DFT results

tetragonal ordered MoGe0.75Si1.25 [P4mm], Nb_Mo defect (site 4 of 4), 1-in-16 replacement by r2SCAN+D3(BJ)-ATM -> substitutional energy -0.04 eV
trigonal Sr3Fe2PbO9 [P-3m1] by LAK (remark: doubtful: it includes the strain energy of another functional's geometry) -> ΔE_f -2.16 eV per atom
orthorhombic ordered Hf0.5Zr1.5Ni2Au [Amm2] by r²SCAN -> V/N 16.1 A^3/atom
tetragonal CrIr6Pd [P4/mmm] by TASK (remark: doubtful) -> net spin moment 0.01 μB per atom
monoclinic BaSe3 [Pc], V_Se (q = 0) defect (site 2 of 3), simulation box of 32 atoms by GGA-PBEsol -> mean outward NN displacement Δr around the defect -0.064 Å, largest displacement magnitude among host-lattice atoms 0.727 Å
tetragonal Ti2Ru3Al [P4/mmm], (101) facet, 8.6 Å thin film by DFT-LDA -> electron work function 3.87 eV
trigonal Au2Zn3 [P-3m1], (11-20) facet, 8.6 Å thin film by r²SCAN -> surface energy 0.93 J m-2
Sc3O [P6322] by HSE12s -> D(E) averaged from about 0.2 eV below to about 0.2 eV above E_F 0.833 states/eV per atom
rhombohedral Mg3Zn8Al [R3m] by r2SCAN+SOC (remark: doubtful) -> D(E) averaged from about 0.4 eV below to about 0.4 eV above E_F 0.251 states/eV per atom
monoclinic ordered In0.6Al0.4P [Cm], Sn_Al defect (site 1 of 2), 1-in-6 replacement by PET-OMat-S (machine-learned potential) -> substitutional energy 1.32 eV
orthorhombic La2Au3AgAl4 [C222], Sn_Al defect (site 2 of 3), 1-in-12 replacement by HISS -> D(E) averaged from about 0.4 eV below to about 0.4 eV above E_F 0.398 states/eV per atom
Cs2AlH3F2 [Amm2] by HSE -> mean H NN distance 1.717 Å
monoclinic Ti2TeSe6 [C2/m], 2D sheet, layer count 3 by r2SCAN+D3(BJ)+SOC -> ionisation energy 5.41 eV
cubic Sc6Ga2N [Fm-3m], Hg_Ga defect, 1-in-8 replacement by HSE -> substitutional energy -0.04 eV
WPd3Cu2 [P4/mmm], (110) surface, 3.9 Å film by GGA-PBEsol -> electron work function 4.94 eV
tetragonal Mn2CoAl [P4mm], (110) facet, 8.0 Å thin film by BEEF-vdW (remark: doubtful: it includes the strain energy of another functional's geometry) -> surface energy 1.86 J m-2